| Compound | Symmetry | Theory | Result |
|---|---|---|---|
| YbMnGe | Pnma | DFT (r2SCAN) | distance between the nearest manganese and germanium atoms 2.61 angstrom; distance between the nearest ytterbium and germanium atoms 3.00 angstrom |
| Y3Mg3Pd2Zn | P-62m | DFT (r2SCAN) | distance between the nearest magnesium and zinc atoms 2.74 angstrom; distance between the nearest magnesium and palladium atoms 2.88 angstrom; distance between the nearest yttrium and palladium atoms 3.03 angstrom |
| In7Ga | Fm-3m | DFT (r2SCAN) | distance between the nearest indium and gallium atoms 3.29 angstrom; nearest-neighbour spacing d(In–In) 3.29 angstrom |
| Rb3Bi(AsO4)2 | P-3m1 | DFT (r2SCAN) | distance between the nearest arsenic and oxygen atoms 1.65 angstrom; distance between the nearest bismuth and oxygen atoms 2.33 angstrom; distance between the nearest rubidium and oxygen atoms 2.68 angstrom |
| Rh2NiGa | Fm-3m | DFT (r2SCAN) | distance between the nearest rhodium and gallium atoms 2.56 angstrom; distance between the nearest rhodium and nickel atoms 2.56 angstrom |
| ScHf3 | P63/mmc | DFT (r2SCAN) | nearest-neighbour spacing d(Hf–Hf) 3.13 angstrom; distance between the nearest scandium and hafnium atoms 3.13 angstrom |
| Ag5In2Sn | I4/mmm | DFT (r2SCAN) | nearest-neighbour spacing d(Ag–Ag) 2.97 angstrom; distance between the nearest silver and indium atoms 2.97 angstrom; distance between the nearest silver and tin atoms 2.97 angstrom |
| CsTcHCl6 | Cm | r²SCAN+rVV10 | distance between the nearest hydrogen and chlorine atoms 1.42 angstrom; distance between the nearest technetium and chlorine atoms 2.34 angstrom; distance between the nearest cesium and chlorine atoms 3.52 angstrom |
| ErAG (erbium aluminium garnet) | - | DFT (r2SCAN) | distance between the nearest aluminum and oxygen atoms 1.76 angstrom; distance between the nearest erbium and oxygen atoms 2.29 angstrom |
| CaRh3Ge7 | R-3c | DFT (r2SCAN) | distance between the nearest rhodium and germanium atoms 2.51 angstrom; distance between the nearest calcium and rhodium atoms 3.19 angstrom |
| Ba4CuAu | P21/c | DFT (r2SCAN) | distance between the nearest barium and copper atoms 3.25 angstrom; distance between the nearest barium and gold atoms 3.28 angstrom |
| CaMgIn2Cl6 | R-3 | r²SCAN+rVV10 | distance between the nearest magnesium and chlorine atoms 2.49 angstrom; distance between the nearest calcium and chlorine atoms 2.70 angstrom; distance between the nearest indium and chlorine atoms 3.19 angstrom |
| Sr2MgAu7 | P-4m2 | DFT (r2SCAN) | nearest-neighbour spacing d(Au–Au) 2.71 angstrom; distance between the nearest magnesium and gold atoms 2.81 angstrom; distance between the nearest strontium and gold atoms 3.18 angstrom |
| CsAuTe | Pmma | r²SCAN+rVV10 | distance between the nearest gold and tellurium atoms 2.62 angstrom; distance between the nearest cesium and gold atoms 3.71 angstrom |
| W5MoAl2 | P-4m2 | DFT (r2SCAN) | distance between the nearest tungsten and molybdenum atoms 2.47 angstrom; nearest-neighbour spacing d(W–W) 2.49 angstrom; distance between the nearest tungsten and aluminum atoms 2.77 angstrom |
| V6Rh5Pt | Immm | DFT (r2SCAN) | distance between the nearest vanadium and rhodium atoms 2.63 angstrom; distance between the nearest vanadium and platinum atoms 2.69 angstrom |